First-principles data

At the DFT-r2SCAN level, an O atom (bonded to 1 In and 2 Ga; 2.42 Å from the defect) at an O vacancy (charge +2; the missing O was bonded to 3 In and 1 Ga; nearest metals In at 1.9 Å, In at 2.2 Å, Ga at 2.4 Å, In at 2.6 Å and In at 3.3 Å) in amorphous indium-gallium oxide (3:1 In:Ga) (remark: such values missed their lab check; a learned potential made the glass) shows a nuclear quadrupole coupling constant C_Q of ¹⁷O of 3.56 MHz and an asymmetry parameter of the nuclear quadrupole interaction of 0.04.
At the LAK on r2SCAN geometries level, an O atom (bonded to 2 Ga and 1 Zn at 1.85 to 1.94 Å) in amorphous gallium-zinc oxide (1:1 Ga:Zn) (defect-free, quenched sample 4) (remark: such values missed their lab check; a learned potential made the glass) shows a nuclear quadrupole coupling constant C_Q of ¹⁷O of 5.31 MHz.
According to DFT-r2SCAN, an O atom (bonded to 1 In, 1 Ga and 1 Zn; to 2 In and 1 Ga without the defect; 3.21 Å from the defect) at interstitial H (charge -1; as a hydroxyl; nearest metals Zn at 2.4 Å, In at 2.7 Å, In at 2.8 Å, In at 2.8 Å and Ga at 3.4 Å) in amorphous oxide with a metal composition of In:Ga:Zn = 4:2:3 (remark: such values missed their lab check; a learned potential made the glass; it may ionize in a larger cell; metals trap two of the electrons, and in HSE06 such forms are almost never as stable as charge +1; includes a lasting rearrangement of the glass; the sign means little, as η is near 1) has a nuclear quadrupole coupling constant C_Q of ¹⁷O of 3.98 MHz and an asymmetry parameter of the nuclear quadrupole interaction of 0.97.
According to DFT-r2SCAN, an O atom (bonded to 1 In and 3 Zn; 2.93 Å from the defect) at an O vacancy holding one H (charge +1; as H on metal; the missing O was bonded to 1 In and 2 Zn; nearest metals Zn at 1.8 Å, Zn at 1.9 Å, In at 2.4 Å, In at 3.4 Å and Zn at 3.5 Å) in amorphous indium-zinc oxide (1:1 In:Zn) (remark: such values missed their lab check; a learned potential made the glass) has a nuclear quadrupole coupling constant C_Q of ¹⁷O of -1.80 MHz and an asymmetry parameter of the nuclear quadrupole interaction of 0.29.
At the r2SCAN with semicore states level, an O atom (bonded to 2 In and 2 Zn at 1.95 to 2.20 Å) in amorphous oxide with a metal composition of In:Ga:Zn = 2:1:3 (defect-free, quenched sample 6) (remark: such values missed their lab check; a learned potential made the glass) shows a nuclear quadrupole coupling constant C_Q of ¹⁷O of 1.52 MHz.
According to DFT-r2SCAN, an O atom (bonded to 4 In; 2.92 Å from the defect) at an O vacancy with one H 2.5 Å away (charge -1; as H on metal; the missing O was bonded to 4 In; the metals nearest to the vacant site are In at 1.9 Å, In at 2.0 Å, In at 2.0 Å, In at 2.4 Å and In at 3.7 Å) in amorphous oxide with a metal composition of In:Ga:Zn = 4:1:1 (remark: such values missed their lab check; a learned potential made the glass; the structure isn't a minimum in HSE06; it may ionize in a larger cell; metals trap two of the electrons, and in HSE06 such forms are almost never as stable as charge +1; includes a lasting rearrangement of the glass) has a nuclear quadrupole coupling constant C_Q of ¹⁷O of 2.45 MHz and an asymmetry parameter of the nuclear quadrupole interaction of 0.52.
At the DFT-r2SCAN level, an O atom (bonded to 2 Ga and 2 Zn; to 1 Ga and 2 Zn without the defect; 2.74 Å from the defect) at an O vacancy with one H 2.5 Å away (charge -1; as H on metal; the missing O was bonded to 1 Ga and 2 Zn; the metals nearest to the vacant site are Zn at 1.3 Å, Ga at 1.7 Å, Ga at 2.8 Å, Zn at 2.9 Å and Zn at 3.4 Å) in amorphous In-Ga-Zn oxide (In:Ga:Zn = 1:3:6) (remark: such values missed their lab check; a learned potential made the glass; metals trap two of the electrons, and in HSE06 such forms are almost never as stable as charge +1) shows a nuclear quadrupole coupling constant C_Q of ¹⁷O of -2.24 MHz and an asymmetry parameter of the nuclear quadrupole interaction of 0.42.
At the LAK on r2SCAN geometries level, an O atom (bonded to 2 In and 1 Ga; 3.61 Å from the defect) at interstitial H (charge -1; as a hydroxyl; nearest metals In at 2.5 Å, In at 2.5 Å, Ga at 2.5 Å, Ga at 2.6 Å and In at 2.6 Å) in amorphous indium-gallium oxide (1:2 In:Ga) (remark: such values missed their lab check; a learned potential made the glass; metals trap two of the electrons, and in HSE06 such forms are almost never as stable as charge +1) shows a nuclear quadrupole coupling constant C_Q of ¹⁷O of 4.95 MHz.